compound & space group & system & functional & remark & result \\
\hline
α-cristobalite SiO2(101) slab with 4.9 single Si–OH groups per square nanometer of surface & - & reaction O-La(iPrCp)2* + H2O + H2O → O-La(iPrCp)(OH)* + iPrCpH + H2O (co-reactant's ligand exchange; following O-H* + La(iPrCp)3 → O-La(iPrCp)2* + iPrCpH; the grafted La is bonded to two O and two OH of the surface), simulation box cross-sectional area: 1.63 nm2 & HSE06-D3(BJ)//r2SCAN+rVV10 & not checked against measurements & co-adsorption energy, both molecules, before reaction (negative = bound) -1.61 eV; reaction energy from separated reactants to separated products 0.49 eV; E_rxn at the preferred site among those considered (non-interacting reactants to non-interacting products) 0.46 eV; energy of reaction with all products still adsorbed, relative to the isolated reactants -0.98 eV; energy of desorption of both gaseous products 1.47 eV \\
Ru2 cluster on a (0001)-oriented α-Al2O3 substrate fluorinated to a surface density of 15.3 bridging F/nm² & - & no reaction with the surface & r2SCAN+rVV10 & this method missed its lab check & energy of the non-flat (heaped or upright) geometry referenced to the flat-lying geometry -0.07 eV \\
zircon-type hafnium silicate & - & La on the Hf site (La_Hf), charge +1, spin 1, about C1 symmetry, nucleus: La with 8 O at 2.31 to 2.46 Å, part of the defect, 4.84 Å from the atom with the most spin & r2SCAN on HSE06 geometries & the defect's images may have set the spin's place & integrated spin magnetization in the atom's Voronoi volume 0.011 electrons \\
reaction MoO2(acac)2* → MoO2(acac)* + acac* on Mo(110) precovered with 5.7 CH3 per nm² & - & 1.75 nm² cell, acac: acetylacetonate & harmonic transition-state theory on optB88-vdW//rev-vdW-DF2 & the same calculation in rev-vdW-DF2 missed its lab check on clean surfaces' barriers; only an estimate, as no saddle converged; may be too fast, as any rise to the separated fragments isn't counted & log10 of the forward rate coefficient in s⁻¹ at 200 °C -4.8; log10 of the forward rate coefficient in s⁻¹ at 300 °C -1.5; log10 of the forward rate coefficient in s⁻¹ at 400 °C 0.7; log10 γ (reaction probability per gas-phase collision with the surface, no blocking by the layer, 300 °C) 0.0 \\
tungsten(VI) oxide & P21/c & Zn on the W site (Zn_W) & HSE06 & this charge state isn't settled & nearest-neighbour Zn–O distance, charge state +2 1.84 angstrom; Zn off-site displacement, q = +2 0.93 angstrom; nearest-neighbour Zn–O distance, charge state +1 1.85 angstrom; Zn off-site displacement, q = +1 0.78 angstrom; nearest-neighbour Zn–O distance, charge state 0 1.85 angstrom; Zn off-site displacement, q = 0 0.67 angstrom \\
W substituting for Al at the coincidence interface of Al-terminated θ-CuAl2(001) with Ta-terminated WC-type TaN(0001) & - & substituting for Al 1.1 Å from the interface plane, one solute atom per 1.08 nm², matched at 3:15 surface cells, rotated by 15°, TaN strained by 0.1% and -3.7% & r2SCAN & not checked against measurements; an idealized interface, with no sites tried inside the TaN & solute binding energy relative to a substitutional site in bulk CuAl2, negative if bound -0.62 eV \\
iridium & Fm-3m & (100) cleavage with H occupying interstitial sites on the fracture plane, Γ_H = 27.08 nm⁻² (2 per primitive 2D cell), cell charge q = 0, cleaved between atomic planes spaced by 1.92 Å & r2SCAN+rVV10 on r2SCAN geometries & not checked against measurements; the guests by themselves already part the crystal & relaxed W_sep (total for the two surfaces) 0.523 J/m^2 \\
amorphous ternary oxide containing indium and zinc in a mole ratio of 2 to 1 & - & O atom (bonded to 4 In; 3.93 Å from the defect) at an O vacancy holding one H (charge +1; as H on metal; the missing O was bonded to 3 In and 1 Zn; nearest metals Zn at 2.0 Å, In at 2.1 Å, In at 2.2 Å, In at 2.8 Å and In at 3.5 Å) & LAK on r2SCAN geometries & such values missed their lab check; a learned potential made the glass & ¹⁷O QCC (C_Q) 0.52 MHz \\
polar orthorhombic (Pca21) HfO2 with N on 1.56% of the anion sites and H on 1.56% of the anion sites & - & Hf32O62NH cell at zero stress, coherent polarization reversal in which polar layers become spacers and vice versa & HSE06 on r2SCAN+rVV10 geometries & not checked against measurements; may be too low, as this method's own top may lie elsewhere; another path to the same state is lower & ferroelectric switching barrier 61.6 meV per formula unit \\
monoclinic hafnia & - & Si on the Hf site complexed with a Hf vacancy (Si_Hf–V_Hf), charge -3, C1 symmetry, atom: the defect's Si, with 4 O and 1 Hf as neighbours & r2SCAN & - & on-site force constant along the stiffest axis (all other atoms fixed) 60.5 eV/Å²; middle eigenvalue of the on-site force-constant matrix with all other atoms held fixed 46.3 eV/Å²; self-force constant along the softest principal axis with the rest of the lattice frozen 26.2 eV/Å² \\
gas-phase dissociative ionization e⁻ + WF5(SMe) → WF5 + SMe⁺ (rearranged) + 2 e⁻ & - & - & r2SCAN-D4//ωB97X-D3(BJ) & not checked against measurements & 0 K thermochemical threshold energy 10.63 eV \\
Al(C2H5)3 adsorbed on Al-terminated γ-TiAl(110) precovered with 6.6 I per nm² & - & 1.37 nm² cell & r2SCAN+rVV10//rev-vdW-DF2 & the same calculation in rev-vdW-DF2 missed its lab check on clean surfaces; the surface itself rearranges; may include a further rebuilding of the surface; the slab's lower magnetic state isn't used & adsorption energy E_ads (negative = bound) -0.77 eV \\
bare (100)-oriented copper surface & - & surface Cu atom (bonded to 8 Cu, and to O of the adsorbate; 0.1 Å above the adsorbate-free surface's top heavy atom; one of 4 alike) beside reacted N2O (split into N2 (on Cu) and O (on Cu)), adsorption density 0.99 nm⁻² & PBEsol ΔSCF on r2SCAN+rVV10 geometries & other products may be lower & Cu 2p3/2 BE (vs. E_F, one-point calibration to experiment) 932.36 eV; binding energy offset of the copper 2p3/2 photoemission peak from the substrate's own peak -0.45 eV \\
pristine rutile SnO2(110) & - & ligand transfer O* + NbF5 → O-NbF4* + F*, which hands F to a top Sn atom (originally bonded to 5 O), periodic surface cell, 1.29 nm² in area & ωB97M-V//r2SCAN+rVV10 & not checked against measurements; sensitive to the slab's thickness; the ligand ends on another atom & reaction energy ΔE_r from the isolated reactants to the product -3.13 eV \\
bare (111)-oriented rhodium surface & - & ordered monolayer of the phosphonic acid C8H19O3P (R-PO(OH)2 → RPO3* + H2, R = octyl), 3.22 molecules/nm², 1 per cell & rev-vdW-DF2 & this kind of calculation missed its lab check; such changes were mostly too negative & coating-induced work function change -0.86 eV \\
diffusion of the pair of substitutional Sb and a vacancy on Si sites along the (101) twin boundary in C54 TiSi2 & - & cell setting with a < b < c & RPBE & not checked against measurements & segregation energy referenced to the identical defect in bulk TiSi2 (negative values favor segregation) -1.02 eV \\